(6 $\bar{1}$ $\bar{5}$ $\bar{9}$)/($\bar{2}$ 5 $\bar{3}$ $\bar{1}$1) asymmetric grain boundary (57°) in hcp Ru | LAK + Landauer transport (remark: the same calculation in r2SCAN missed its lab check) | ASR (area-specific resistance): 0.694 fΩ m² | mean electron reflection probability for incidence from the (6 $\bar{1}$ $\bar{5}$ $\bar{9}$) grain: 54.2 % | mean electron reflection probability for incidence from the ($\bar{2}$ 5 $\bar{3}$ $\bar{1}$1) grain: 55.5 % | Landauer conductance per unit area: 0.7906 ×10¹⁵ S/m²
monoclinic gallium sesquioxide, phosphorus atom occupying an oxygen lattice site, threefold (two tetrahedral Ga neighbors) O site, charge +1, P relaxed off the site, no free-carrier scattering, 1e20 defects/cm³ | r²SCAN + T-matrix and Boltzmann transport (remark: this method missed its lab check on dopants that give free carriers; the defect's scattering is probably a little low) | average phonon-defect scattering rate at 1.5 THz: 2.1 ns⁻¹ | average phonon-defect scattering rate at 2 THz: 13 ns⁻¹ | average phonon-defect scattering rate at 3 THz: 100 ns⁻¹ | average phonon-defect scattering rate at 4 THz: 110 ns⁻¹ | average phonon-defect scattering rate at 6 THz: 100 ns⁻¹
Si$_{2}$H$_{6}$* → 2 SiH$_{3}$* on F-precovered Mo(110) (10.7 F/nm²), 1.12 nm² cell | r²SCAN+rVV10//rev-vdW-DF2 (remark: not checked against measurements; the layer rearranges into a higher form than its reference, and a lower one may exist; an adsorbed state may be short-lived; it may split as it lands; the layer has a lower arrangement that the search missed) | Δ$_{r}$E for separately adsorbed species: -3.32 eV
clean Cu(111), C atom (bonded to 3 H and N; one of 2 alike) of intact adsorbed SiMe3(NMe2), coverage 1.14 per nm² | RPBE ΔSCF on r²SCAN+rVV10 geometries (remark: not checked against measurements) | C 1s binding energy plus the adsorbate-free surface's work function, minus the 1s binding energy of C bonded to 3 H and one N in gas-phase Me3SiNMe2: -0.92 eV
polar orthorhombic (Pca21) Hf0.5Zr0.5O2 with Sc on 6.25% of the cation sites and compensating vacancies on 1.56% of the O sites, (111) film at -3% biaxial strain, one quasi-random Hf15Zr15Sc2O63 cell, uniform polarization reversal with the polar and spacer layers swapping roles | HSE06 on r²SCAN+rVV10 geometries (remark: not checked against measurements) | energy barrier for polarization reversal: 35.3 meV per formula unit
gas-phase dissociative electron attachment e⁻ + InMe2(OCH2CF3) → InMe(OCH2CF3) + CH3⁻ | B2GP-PLYP-D3(BJ)//ωB97X-D3(BJ) (remark: not checked against measurements) | 0 K thermochemical threshold energy: 2.66 eV
H-transfer step from adsorbed AlHCl to the W(110) surface, AlHCl* → AlCl* + H* | RPBE//rev-vdW-DF2 (remark: this method puts whole depositions too far uphill) | Δ$_{r}$E for separately adsorbed species: -0.16 eV
a-InGaZnO$_{4}$ obtained at a quenching rate of 3 K ps⁻¹, O atom (bonded to 1 In, 1 Ga and 1 Zn at 1.80 to 2.10 Å), defect-free, quenched sample 7 | HSE06 on r²SCAN geometries (remark: such values missed their lab check; a learned potential made the glass) | ¹⁷O QCC (C_Q): 5.80 MHz
dissociation of adsorbed N$_{2}$ into 2 N adatoms on Si-terminated tetragonal MoSi$_{2}$(112) at an initial N coverage of 9.7 nm⁻², 1.24 nm² cell | harmonic transition-state theory on optB88-vdW//rev-vdW-DF2 (remark: the same calculation in rev-vdW-DF2 missed its lab check on clean surfaces' barriers; the surface itself rearranges; the layer has a lower arrangement that the search missed; may include a further rebuilding of the surface) | log10(k$_{1}$/s⁻¹), forward step, T = 200 °C: 0.4 | log10(k$_{1}$/s⁻¹), forward step, T = 300 °C: 1.9 | log10(k$_{1}$/s⁻¹), forward step, T = 400 °C: 2.9
gas-phase ion-pair formation e⁻ + Si(OH)2(OMe)2 → Si(OH)2(OMe)⁺ + OCH3⁻ + e⁻ | B2GP-PLYP-D3(BJ)//ωB97X-D3(BJ) (remark: not checked against measurements) | 0 K thermochemical threshold energy: 10.21 eV
oxidation by aqueous H$_{2}$O$_{2}$ of the Si–Si bond in silicon modeled as a SiH(SiH$_{3}$)(OH)–SiH$_{3}$ cluster, 3 further explicit waters, etchant at 1 mol/L, one-step oxidation | PBE0-D3(BJ)/SMD//B3LYP-D4 (remark: this method missed its lab check) | ΔG of the reactant complex vs. separated reactants (25 °C): 19.7 kJ/mol | Gibbs energy of the transition state relative to the separated reactants (2 Si-O bonds form, Si-Si breaks, O-O breaks and 2 H transfers, 25 °C): 95.0 kJ/mol | Gibbs energy ΔG of the post-reactive complex relative to the reactants at infinite separation (25 °C): -489.6 kJ/mol
gallium mononitride, fluorine atom occupying a nitrogen lattice site, neutral, F relaxed off the site, like an interstitial beside a vacancy, 1e20 defects/cm³, averaged over directions | HSE06 (partly with r²SCAN force constants) + T-matrix and Boltzmann transport (remark: the same calculation in r2SCAN missed its lab check; rough, as an atom is too loosely held to be harmonic) | k$_{L}$ (T = 300 K, boundary scattering length 20 nm): 15.8 W m-1 K-1 | k$_{L}$ (T = 300 K, boundary scattering length 100 nm): 31.2 W m-1 K-1 | k$_{L}$ (T = 300 K, boundary scattering length 1000 nm): 47.5 W m-1 K-1
GaAs(110), with one OH on each top Ga and one H on each top As, etch step *Ga + *OH + HF(g) + H2O(g) → *Ga-F + H2O(g) + H2O(g) (HF turning OH into H2O, with H2O as the proton's relay), 1.35 nm² cell | ωB97M-V//r²SCAN+rVV10 (remark: not checked against measurements; a better way to the gas may need less; the surface is metastable, as it has a lower form) | overall barrier including desorption (largest rise from any state to a later one): 1.41 eV
pair of neutral As and Hf atoms in vacuum, lowest electronic state found, spin-unrestricted | scalar-relativistic LDA (remark: unlike r2SCAN's) | N$_{α}$ − N$_{β}$ at R = 0.9 Å: 1
pair of neutral Co and Rh atoms in vacuum, lowest electronic state found, head-on collision, by centre-of-mass energy | scalar-relativistic ωB97M-V (remark: not checked against measurements) | minimum internuclear distance at a collision energy of 1000 eV: 0.603 Å | minimum internuclear distance at a collision energy of 3000 eV: 0.428 Å
the gas-phase dissociative electron attachment e⁻ + SiHBr → SiH⁻ + Br | PBE0-D3(BJ)//ωB97X-D3(BJ) (remark: not checked against measurements) | 0 K thermochemical threshold energy: 2.40 eV
anatase-type TiO$_{2}$, (112) film at -3% biaxial strain, space group C2/c, the ideal anatase cell's axes a ≤ b, single domain at 0 K and fixed strain | DFT (PBEsol) (remark: the same calculation in r2SCAN+rVV10 missed its lab check) | minimum principal static relative permittivity: 25.8 | intermediate principal static dielectric constant: 48.7 | static dielectric constant ε$_{s}$ (largest principal component): 64.7
gas-phase dissociative electron attachment e⁻ + WPhCl5 → WPhCl4⁻ + Cl | ωB97M-V//ωB97X-D3(BJ) (remark: not checked against measurements; far from the other functionals) | 0 K thermochemical threshold energy: -1.60 eV
amorphous SiO2 of ordinary density, built by bond switching, one He atom, at one cell's bottleneck, in a ring of 9 Si and 9 O atoms, centred 2.1 Å from the nearest atom of the undisturbed glass, closest contact He to O 2.32 Å, at the transition state | r²SCAN+rVV10 (remark: the glass is a bond-switching model) | highest harmonic frequency of the guest (host atoms fixed): 470 cm-1 | 2nd highest harmonic frequency from the guest-only partial Hessian: 170 cm-1
an O vacancy with added 2 H near the interface of amorphous HfO2 on amorphous InGaZn4O7, 5.4 Å into the amorphous HfO2 from interface 1 | TASK (remark: one site in one model; shallow levels aren't counted; the passivant doesn't stay bonded at the defect; the defect moves or rebonds away from this site) | Fermi-level-independent charge state in the band gap of amorphous InGaZn$_{4}$O$_{7}$: 4 e
zirconium(IV) oxide (space group P4$_{2}$/nmc), tetragonal structure, in tension along [001], other stresses relaxed | r2SCAN meta-GGA (remark: past the first instability in r2SCAN) | minimum phonon frequency over q-points commensurate with a small supercell at a tensile strain of 5% (excluding acoustic modes at Γ, imaginary given as negative): -1.57 THz | minimum phonon frequency over q-points commensurate with a small supercell at a tensile strain of 7.5% (excluding acoustic modes at Γ, imaginary given as negative): -2.79 THz | minimum phonon frequency over q-points commensurate with a small supercell at a tensile strain of 12.5% (excluding acoustic modes at Γ, imaginary given as negative): -3.83 THz
hydroxylated monoclinic HfO2(-111), with 2.3 terminal OH and 2.3 bridging OH per nm², etch step *Hf + *OH + HF(g) → *Hf-F + H2O(g) (HF turning OH into H2O), 1.31 nm² cell | ωB97M-V//r²SCAN+rVV10 (remark: not checked against measurements; a barrierless path may exist; a better way to the gas may need less; a higher saddle may lie on the way; a lower path may exist; the saddle covers only a later part of the step) | overall barrier including desorption (largest rise from any state to a later one): 1.16 eV
clean Si(111)-2×2 with adatoms, band of the Si-Si stretch of SiH3 bonded to Si (mixed with the motion of the slab's own bonds; one mode per cell) at the reacting site after the step SiH4(g) → SiH3* + H* (at an adatom and the nearest rest atom (bare Si and bare Si)), 1.5 nm² cell | r²SCAN+rVV10 (remark: the product may have lower forms) | harmonic normal-mode frequency: 457 cm-1 | ν̃_harm with H replaced by ²H: 446 cm-1
CaAuIn$_{2}$ (space group Cmcm), r2SCAN structure, axes a < c < b | LAK + Boltzmann transport with a constant relaxation time (remark: the same calculation in r2SCAN missed its lab check on Hall coefficients for a constant mean free path) | 295 K ordinary Hall coeff. (low field, B along a, − for electrons, + for holes): 2.50 ×10⁻¹⁰ m³/C | normal Hall coefficient at 295 K (low field along b, negative for n-type conduction): 4.80 ×10⁻¹⁰ m³/C | low-field ordinary Hall coeff. (295 K, B ∥ c, n-type negative): 4.23 ×10⁻¹⁰ m³/C | ordinary Hall effect (OHE) coefficient averaged over orientations at 295 K (weak field, negative for electrons): 3.84 ×10⁻¹⁰ m³/C